Simulation summary

Formula  Symmetry  Functional  Result
protactinium osmium silicide (Pa2Os3Si)  #166  r²SCAN  electron occupation of the 3p subshell per silicon atom 2.6; mean energy of the filled silicon 3p states measured from the Fermi level -4.21 eV
rubidium chromium neptunium sulfide (Rb2Cr2NpS6)  #12  r²SCAN  electron occupation of the 4p subshell per rubidium atom 6.0; mean energy of the filled rubidium 4p states measured from the valence band edge -11.23 eV; electron occupation of the 3d subshell per chromium atom 4.6; mean energy of the filled chromium 3d states measured from the valence band edge -2.06 eV; electron occupation of the 6d subshell per neptunium atom 2.3; electron occupation of the 5f subshell per neptunium atom 4.0
Mn-Rh-Zn compound Mn2Rh9Zn  #123  r²SCAN  electron occupation of the 3d subshell per manganese atom 5.5; mean energy of the filled manganese 3d states measured from the Fermi level -2.76 eV; electron occupation of the 4d subshell per rhodium atom 8.3; mean energy of the filled rhodium 4d states measured from the Fermi level -2.70 eV; electron occupation of the 3d subshell per zinc atom 10; mean energy of the filled zinc 3d states measured from the Fermi level -7.06 eV
C24H40CoN2Si2  P-1  r²SCAN+rVV10  electron occupation of the 3p subshell per silicon atom 1.5; mean energy of the filled silicon 3p states measured from the valence band edge -4.87 eV; electron occupation of the 2p subshell per carbon atom 3.1; mean energy of the filled carbon 2p states measured from the valence band edge -6.31 eV
RbH2PO3Se  #8  r²SCAN  electron occupation of the 2p subshell per oxygen atom 5.0; mean energy of the filled oxygen 2p states measured from the valence band edge -4.56 eV; electron occupation of the 4p subshell per selenium atom 4.7; mean energy of the filled selenium 4p states measured from the valence band edge -0.81 eV
BaFeI4  I4122  r²SCAN+U+rVV10  electron occupation of the 5p subshell per barium atom 6.0; mean energy of the filled barium 5p states measured from the valence band edge -12.45 eV; electron occupation of the 3d subshell per iron atom 6.3; mean energy of the filled iron 3d states measured from the valence band edge -3.83 eV; electron occupation of the 5p subshell per iodine atom 5.6; mean energy of the filled iodine 5p states measured from the valence band edge -1.33 eV
Ti2FeNiRh2Al2  P-4m2  r²SCAN  electron occupation of the 3d subshell per titanium atom 2.8; mean energy of the filled titanium 3d states measured from the Fermi level -2.68 eV; electron occupation of the 3d subshell per iron atom 7.0; mean energy of the filled iron 3d states measured from the Fermi level -1.76 eV; electron occupation of the 3d subshell per nickel atom 8.9; mean energy of the filled nickel 3d states measured from the Fermi level -2.32 eV
PrAg2Ge2  I4/mmm  r²SCAN  electron occupation of the 5d subshell per praseodymium atom 2.2; mean energy of the filled praseodymium 5d states measured from the Fermi level -2.49 eV; electron occupation of the 4d subshell per silver atom 9.8; mean energy of the filled silver 4d states measured from the Fermi level -5.39 eV; electron occupation of the 4s subshell per germanium atom 1.4; mean energy of the filled germanium 4s states measured from the Fermi level -9.09 eV
Sc3Zr3RuTe2  P-62m  r²SCAN  electron occupation of the 3d subshell per scandium atom 1.9; mean energy of the filled scandium 3d states measured from the Fermi level -1.53 eV; electron occupation of the 4d subshell per zirconium atom 3.1; mean energy of the filled zirconium 4d states measured from the Fermi level -1.70 eV; electron occupation of the 4d subshell per ruthenium atom 7.3; mean energy of the filled ruthenium 4d states measured from the Fermi level -2.65 eV
cesium sodium thallium iodide (CsNaTl2I4)  #10  r²SCAN+rVV10  electron occupation of the 5p subshell per cesium atom 6.0; mean energy of the filled cesium 5p states measured from the valence band edge -7.52 eV; electron occupation of the 6s subshell per thallium atom 2.0; mean energy of the filled thallium 6s states measured from the valence band edge -4.09 eV; electron occupation of the 6p subshell per thallium atom 0.9; electron occupation of the 5p subshell per iodine atom 5.5
Pd8Pt2Sb  C2/m  r²SCAN  electron occupation of the 4d subshell per palladium atom 9.3; mean energy of the filled palladium 4d states measured from the Fermi level -2.66 eV; electron occupation of the 5d subshell per platinum atom 9.0; mean energy of the filled platinum 5d states measured from the Fermi level -2.85 eV; electron occupation of the 5s subshell per antimony atom 1.5; mean energy of the filled antimony 5s states measured from the Fermi level -10.42 eV
SrCaAu2Bi2  P-3m1  r²SCAN+rVV10  electron occupation of the 5d subshell per gold atom 9.8; mean energy of the filled gold 5d states measured from the Fermi level -5.05 eV; electron occupation of the 6s subshell per bismuth atom 1.8; mean energy of the filled bismuth 6s states measured from the Fermi level -11.63 eV; electron occupation of the 6p subshell per bismuth atom 4.3; mean energy of the filled bismuth 6p states measured from the Fermi level -2.98 eV